First-principles data

Crystal; Symmetry; System; Method; Remark; Result
anatase O2Ti; I4_1/amd, No. 141; Ti vacancy (V_{Ti}), total magnetic moment 1 μB for q = -1 and 0 μB for q = -2, metastable configuration at q = -1; DD-r2SCAN; "one charge is never the lowest (negative U); the host also self-traps holes; such values missed their lab check"; "vertical transition energy for radiative hole capture, initial charge state -2 0.31 eV; E_abs for hole photoemission to the valence band from q = -1 (vertical) 3.88 eV"
m-HfO2; -; C-Sn pair (C_{O}–Sn_{Hf}), on O bonded to 3 Hf at 2.08 Å on average, magnetization 0 μB per cell at charge +2 and 1 μB per cell at charge +1, not the lowest-energy form at charge +1; DD-r2SCAN; "it has rearranged away from the named sites; one charge is never the lowest (negative U); the host also self-traps holes; such values missed their lab check"; "vertical transition energy for radiative hole capture, initial charge state +1 3.88 eV; E_abs for hole photoemission to the valence band from q = +2 (vertical) 6.15 eV"
InP; -; In-site Sb (Sb_{In}), spin magnetic moments of 0 and 1 μB in charge states +2 and +1, respectively; DD-r2SCAN; such values missed their lab check; "vertical emission energy for radiative electron capture at charge state +2 0.37 eV; vertical photoionization energy for electron emission from charge state +1 0.93 eV; vertical transition energy for radiative hole capture, initial charge state +1 0.55 eV; E_abs for hole photoemission to the valence band from q = +2 (vertical) 1.11 eV"
GaInO4Zn; P2/m, No. 10; Ga-vacancy pair (Ga_{Zn}–V_{Zn}), cation-ordered structure, total magnetic moment 1 μB for q = +2 and 0 μB for q = +1; r2SCAN meta-GGA; "one charge is never the lowest (negative U); such energies were too low in their lab check"; "vertical emission energy for radiative electron capture at charge state +2 0.40 eV; E_abs for hole photoemission to the valence band from q = +2 (vertical) 1.39 eV"
rhombohedral LaAlO3; R-3c; vanadium (V, which isn't a vacancy) on Al's site, net spin 2 μB at charge 0 and 3 μB at charge -1; DD-r2SCAN; such values missed their lab check; "vertical emission energy for radiative electron capture at charge state 0 0.54 eV; vertical photoionization energy for electron emission from charge state -1 2.61 eV; vertical transition energy for radiative hole capture, initial charge state -1 3.64 eV; E_abs for hole photoemission to the valence band from q = 0 (vertical) 5.70 eV"
bixbyite In2O3; Ia-3; Rh on In's site, on the In site with 6 O neighbours at a mean 2.18 Å, net spin 1 μB at charge +1 and 0 μB at charge 0; DD-r2SCAN; such values missed their lab check; "vertical emission energy for radiative electron capture at charge state +1 0.95 eV; vertical photoionization energy for electron emission from charge state 0 2.38 eV"
alpha-Al2O3; -; Ni in an interstitial position (Ni_{i}), spin magnetic moments of 1 and 2 μB in charge states +3 and +2, respectively; r2SCAN meta-GGA; such energies were too low in their lab check; "vertical emission energy for radiative electron capture at charge state +3 5.59 eV; E_abs for hole photoemission to the valence band from q = +3 (vertical) 1.56 eV"
MgO; -; Mg-site Ni (Ni_{Mg}), spin magnetic moments of 1 and 2 μB in charge states +1 and 0, respectively; HSE06 hybrid DFT; such energies were too low in their lab check; "vertical emission energy for radiative electron capture at charge state +1 3.97 eV; E_abs for hole photoemission to the valence band from q = +1 (vertical) 2.57 eV"